We ran rev-vdW-DF2 on COOH on Mo(321) in the presence of preadsorbed acac (1.8 ligands/nm²) (1.67 nm² cell, acac: acetylacetonate) (remark: the layer has a lower arrangement that the search missed) and found that its shortest adsorbate-to-substrate O–Mo bond distance is 2.15 Å, its shortest adsorbate-to-substrate C–Mo bond distance is 2.12 Å, its longest O–C bond in the adsorbed species is 1.36 Å and its adsorbate O–H bond length is 0.98 Å.
We ran ωB97M-V//ωB97X-D3(BJ) on gaseous LaCl3(CO) (name: carbonyltrichlorolanthanum) and found that its positive-ion energy change on relaxing from the neutral's geometry is -1.13 eV and its energy change on structural relaxation of the anion after vertical electron attachment is -1.11 eV.
We ran DD-r2SCAN on the (H_i + C_O) complex in bixbyite In2O3 (spin magnetic moments of 0 and 1 μB in charge states +3 and +2, respectively, metastable in charge state +3) (remark: it has rearranged away from the named sites; one charge is never the lowest (negative U); such barriers missed their lab check, and real ones can be far lower) and found that its E_b (Marcus), electron capture, q = +3 is 0.05 eV.
When the (F_i + Sc_Si) complex in 4H-SiC (4H polytype, charge +1, spin 1/2, on the quasi-cubic site of Si, about Cs symmetry, nucleus: Si with 4 C at 1.86 to 1.89 Å, 4.47 Å from the atom with the most spin, mean of 2 alike) is calculated with DFT-HSE06 (remark: rough, as it's sensitive to the k-mesh; the isotropic part lacks core polarization), the isotropic hyperfine interaction with the ²⁹Si nucleus is -2.66 MHz and the axial component b of the ²⁹Si hyperfine tensor (A∥ = a + 2b) is -2.50 MHz.
When Sc on Al's site in luzonite Ga3AlAs4 in P-43m (an ordered alloy) is calculated with DD-RSH-CAM, the only stable charge state is 0.00 e.
When the 24 In atoms in non-crystalline In–Ga–Zn oxide with [In]:[Ga]:[Zn] = 2:1:3 (pristine, quenched model 3) is calculated with DFT-r2SCAN (remark: not checked against measurements; a learned potential made the glass), the site-to-site standard deviation of the initial-state indium 1s core-level shift is 0.22 eV, the initial-state min(E_B) − ⟨E_B⟩ for In 1s is -0.38 eV and the max. initial-state In 1s BE shift (vs. the mean of these In atoms) is 0.56 eV.
When K on Ga's site in β-Ga2O3 in C2/m (charge -2, on the Ga site with 6 O at 1.94 to 2.07 Å, atom: Ga with 4 O at 1.76 to 1.87 Å, 3.4 Å from the defect) is calculated with DFT-r2SCAN, the ground-state Bader charge of Ga is 1.91 e and the Bader charge difference Δq of Ga (defective minus pristine crystal) is 0.00 e.
When the etch step (*As)2(*AsBr)GaBr → the surface without it + GaBr(g) (GaBr leaving; once the site has reacted with 1 Br2) on clean GaAs(110) surface (1.35 nm² surface cell) is calculated with r2SCAN+rVV10 (remark: a structure isn't fully relaxed; it's only for a move to another site; the saddle may be that of another motion), the change in surface-normal dipole per cell at the TS vs. the pre-reaction surface (outward positive) is 0.09 e Å.
When the (Zr_Si + As_Si) complex in low quartz (SiO2) (charge 0, spin 1/2, about C1 symmetry, nucleus: O with 1 As at 1.72 Å and 1 Zr at 1.98 Å, 1.72 Å from the atom with the most spin) is calculated with r2SCAN on HSE06 geometries (remark: this charge is never the stable one), the ¹⁷O C_Q is -6.20 MHz and the site spin magnetisation (Voronoi-cell integration) is 0.025 electrons.
When F diffusion toward the bulk at the Ir(111) surface (fluorine at 1.7 atoms/nm², surface-to-subsurface, from the lowest-energy surface site to the lowest-energy site 2.15–4.3 Å deep) is calculated with BEEF-vdW on rescaled rev-vdW-DF2 geometries (remark: not checked against measurements; the saddle leads to a state with a displaced host atom), the energy barrier for the entire pathway, neglecting zero-point vibrational energy is 6.36 eV.
We ran a mean-field microkinetic model on rev-vdW-DF2 (worse than guessing on published processes) on thermal MoSi2 ALD (Mo(C6H6)2 → Si3H8) on the Si-terminated (10-11) face of hexagonal-phase MoSi2 (doses: 10 Pa for 2 s then 100 Pa for 10 s, with 5 s purges) (remark: this model missed its lab check; the model has no sink for the precursor's carbon, so any that stays limits growth; no growth of MoSi2; that may be false, as this functional puts deposition too far uphill; the lack of growth may be false, as a ligand can't leave in the model) and found that its net Mo loading per cycle at T = 100 °C is 0.00 atoms/nm² and its net Si loading per cycle at T = 100 °C is 0.00 atoms/nm².
We ran DFT-r2SCAN on V-doped Σ11 (113)[1-10] symmetric tilt grain boundary in fcc Cu (solute swapped for a Cu atom 1.2 Å from the plane of the boundary, one per 0.85 nm² of boundary area) (remark: this method missed its lab check) and found that its energy change on moving the solute from a substitutional site in bulk Cu to the segregation site is 0.00 eV.